Q: What does r2SCAN+U give for In<sub>4</sub>VF<sub>7</sub> [Cm]?
A: The calculated density is 4.66 g/cm3 and the signed distance to the hull of all other phases (positive above) is 69 meV per atom.